When Hg substituting for Al in corundum (Al2O3) (charge +2, spin 1/2, about C1 symmetry, nucleus: O with 3 Al at 1.87 to 2.04 Å and 1 Hg at 2.18 Å, with the most spin) is calculated with r2SCAN on HSE06 geometries, the ¹⁷O quadrupole coupling constant is -4.65 MHz and the integrated spin magnetization in the atom's Voronoi volume is 0.291 electrons.

When W substituting for Hf paired with C substituting for O in monoclinic HfO2 (space group #14) (charge +1, spin 1/2, on the O site with 4 Hf at a mean 2.20 Å, about C1 symmetry, nucleus: O with 3 Hf at 2.15 to 2.29 Å and 1 W at 2.25 Å, 2.56 Å from the atom with the most spin) is calculated with r2SCAN on HSE06 geometries (remark: this charge is never the stable one), the ¹⁷O quadrupole coupling constant is -2.45 MHz and the integrated spin magnetization in the atom's Voronoi volume is 0.034 electrons.